Calculated properties

[GGA-PBEsol] sillimanite (Al2SiO5), iron-for-aluminum substitution (6-fold site), on 1 of 8 sublattice sites: total magnetic moment per cell = 5 μ_B, maximum spin magnetic moment on a single atom = 3.929 μ_B
[GGA-PBEsol] LiLa2FeO6 (R-3), vanadium-for-lithium substitution, on 1 of 4 sublattice sites (remark: not the ground state): total magnetic moment per cell = 14 μ_B, maximum spin magnetic moment on a single atom = 2.874 μ_B
[BEEF-vdW] Cd6STe5 (P3m1), Ag substituting for Cd (site 4 of 6), 1 in 18 (remark: doubtful: the moment doesn't fit the electron count, so bands are partly filled on this k-mesh): total magnetic moment per cell = 0.527 μ_B, maximum spin magnetic moment on a single atom = 0.054 μ_B
[WC] KFeFCl2 (P4/mmm), barium-for-potassium substitution, on 1 of 6 sublattice sites (remark: doubtful): total magnetic moment per cell = 0.000 μ_B, maximum spin magnetic moment on a single atom = 3.428 μ_B